r2SCAN meta-GGA predicts that selenium substituting for sulfur in AgPd3S4 (space group P4_2/m) (1/16 substitution) has a substitution energy of 0.20 eV.
GGA-PBEsol predicts that tin substituting for germanium (site 2 of 3) in Rh2YLaGe4 (space group C2/m) (1/16 substitution) has a substitution energy of 0.47 eV.
PET-OMat-S (machine-learned potential) gives lanthanum substituting for barium in Sn3Zn6Ba2 (space group P31m) (1/6 substitution) a substitution energy of -0.42 eV.
GGA-PBEsol predicts that Y substituting for Ca (next to 3 Ag, 6 P and 3 Zn) in Ca3Ag2Zn2P4 (space group P-3m1) (1 in 9) has a substitution energy of 0.05 eV.
r2SCAN meta-GGA gives lead substituting for tin (3-fold site) in Sn3Co2Y3 (space group P-1) (1/12 substitution) a substitution energy of 0.67 eV.
HSE06 hybrid DFT gives tellurium substituting for sulfur (site 2 of 4) in Zn4Hg3S7 (space group I-4m2) (1/14 substitution) (remark: doubtful: it includes the strain energy of another functional's geometry) a substitution energy of 0.65 eV.
r2SCAN meta-GGA predicts that germanium substituting for arsenic in CuPd7As2 (space group I4/mmm) (1/6 substitution) has a substitution energy of -0.26 eV.
SevenNet-l3i5 (machine-learned potential) predicts that copper substituting for iron in ZnFeY2C (space group P4/mmm) (1/6 substitution) has a substitution energy of 0.52 eV.
r2SCAN meta-GGA gives boron substituting for zinc (site 2 of 2) in Zn2CdTe3 (space group C222_1) (1/8 substitution) a substitution energy of 3.73 eV.
r2SCAN meta-GGA gives iridium substituting for rhodium in RhInF6 (space group R-3) (1/4 substitution) (remark: doubtful) a substitution energy of 1.18 eV.
DFT-LDA gives Hf substituting for Ta in SrTa2O6 (space group P4/mmm) (1 in 8) (remark: doubtful: it includes the strain energy of another functional's geometry) a substitution energy of 0.77 eV.
GGA-PBEsol gives lead substituting for silver (site 1 of 7) in In2Ag7Au3 (space group P3m1) (1/28 substitution) a substitution energy of 0.35 eV.
BEEF-vdW predicts that antimony substituting for aluminum (site 1 of 2) in D022 titanium trialuminide (space group I4/mmm) (1/27 substitution) (remark: doubtful: it includes the strain energy of another functional's geometry) has a substitution energy of 0.76 eV.
r2SCAN meta-GGA predicts that iodine substituting for tellurium in Sc5Si2Te (space group Fmmm) (1/4 substitution) has a substitution energy of 1.51 eV.
SOGGA predicts that indium substituting for palladium in AgPdSrGe2 (space group I-4m2) (1/5 substitution) (remark: doubtful: it includes the strain energy of another functional's geometry) has a substitution energy of 0.58 eV.
HSE06 hybrid DFT gives calcium substituting for strontium (3-fold site) in Bi3Sr5 (space group P6_3/mcm) (1/20 substitution) a substitution energy of 0.16 eV.
mBEEF gives In substituting for Al in Co2Al2Si (space group P-3m1) (1 in 12) (remark: doubtful: it includes the strain energy of another functional's geometry) a substitution energy of 1.34 eV.
SevenNet-l3i5+D3(BJ) (machine-learned potential) gives selenium substituting for oxygen in Ru2SrO6 (space group P-31m) (1/18 substitution) (remark: doubtful: the cells may differ in a second way, such as a distortion that only some of them made, so their differences needn't come from the stated change) a substitution energy of 2.11 eV.
r2SCAN+D3(BJ)+SOC predicts that lanthanum substituting for strontium (5-fold site) in Ga5InSr5 (space group P-6m2) (1/15 substitution) has a substitution energy of -0.51 eV.
rev-vdW-DF2 gives tin substituting for cobalt in B2 GaCo (1/16 substitution) (remark: doubtful: it includes the strain energy of another functional's geometry) a substitution energy of 3.58 eV.
HSE06 hybrid DFT predicts that Rh substituting for Ti in cubic TiS2 (space group Fd-3m) (1 in 16) (remark: doubtful) has a substitution energy of 3.28 eV.
PET-OMat-S (machine-learned potential) gives Pb substituting for In in ScInS2 (space group R-3m) (1 in 7) a substitution energy of 0.47 eV.
GGA-PBEsol gives scandium substituting for copper in stannite copper cadmium tin selenide (1/10 substitution) a substitution energy of -1.55 eV.
GGA-PBEsol gives antimony substituting for selenium in ordered Cd0.75Zn0.25S0.5Se0.5 (space group Cmm2) (1/8 substitution) a substitution energy of 2.40 eV.
r2SCAN+SOC predicts that chlorine substituting for carbon in Nb2CN (space group P6_3/mmc) (1/8 substitution) has a substitution energy of 0.97 eV.
HSE06 hybrid DFT predicts that calcium substituting for magnesium in wurtzite magnesium selenide (1/18 substitution) has a substitution energy of -0.87 eV.
OFR2 gives substitutional zirconium in alpha-tungsten (1/32 substitution) (remark: doubtful) a substitution energy of -0.09 eV.
HSE06 hybrid DFT predicts that manganese substituting for titanium in Ti2CAs (space group R-3m) (1/14 substitution) (remark: doubtful: it includes the strain energy of another functional's geometry) has a substitution energy of 3.83 eV.
MACE-MPA-0 (machine-learned potential) gives platinum substituting for tantalum (site 1 of 3) in 4Ha-tantalum diselenide (1/16 substitution) (remark: doubtful: it includes the strain energy of another functional's geometry) a substitution energy of 2.43 eV.
GGA-PBEsol predicts that iron substituting for iridium in IrGe4 (space group P3_121) (1/6 substitution) has a substitution energy of 0.81 eV.
r2SCAN+D3(BJ)-ATM predicts that strontium substituting for calcium in alpha-ThSi2-type calcium disilicide (1/18 substitution) has a substitution energy of 0.06 eV.
r2SCAN+rVV10 gives Cu substituting for Co in Zr2Co6B (space group Fm-3m) (1 in 24) (remark: doubtful: it includes the strain energy of another functional's geometry) a substitution energy of 0.52 eV.